DFT results

According to r²SCAN, HfPdGa(101̄0) (space group P6̄2c) (top layer 2 Ga, then 2 Pd) has a work function of 4.7 eV.

At the r²SCAN level, Ti₆PdSb(110) (space group Pm3̄) (top layer 2 Ti, then 2 Ti and 2 Ti) shows a work function of 3.4 eV.

According to r²SCAN, L10 MnIr(001) (top layer a half-occupied layer of Mn, then Ir) has a work function of 3.9 eV.

At the r²SCAN level, Ti₆Ru₇Al₁₆(111) (space group Fm3̄m) (top layer 3 Al, then Al) shows a work function of 4.4 eV.

According to r²SCAN, RuPdAl₂(100) (space group P4/mmm) (top layer 2 Al, then RuPd) has a work function of 3.9 eV.

According to r²SCAN, Ca₂LaCu₆(0001) (space group P6/mmm) (top layer 6 Cu, then Ca₂La) has a work function of 4.4 eV.

According to r²SCAN, CuAl₂O₄(100) (space group Fd3̄m) (top layer Cu, then 2 O) has a work function of 5.5 eV.

At the r²SCAN level, the (111) surface of MgAg2Ga (space group Fm-3m) (ending in Ag over Ga) shows a work function of 3.9 eV.